When tetragonal RuPtPd4Si6 (I-42m) is calculated with LDA, the density of states N(E) averaged over approximately EF ± 0.4 eV is 0.568 states/eV per atom.
We ran LDA on monoclinic Pb2Ge3Si7 (Cm) and found that its density of states N(E) averaged over approximately EF ± 0.4 eV is 0.210 states/eV per atom.
We ran r²SCAN on monoclinic CoPt4Pd3Si8 (Pm) (ε = +3.6% along [100], all other strain components zero) and found that its density of states N(E) averaged over approximately EF ± 0.4 eV is 0.252 states/eV per atom and its uniaxial stress σ (positive in tension) is 8.867 GPa.
When hexagonal Ta2Fe3Ga (P6_3/mmc) is calculated with PBEsol, the density of states N(E) averaged over approximately EF ± 0.4 eV is 0.844 states/eV per atom, the spin polarisation in the vicinity of the Fermi level is 14.41 % and the maximum spin magnetic moment on a single atom is 1.590 Bohr magnetons.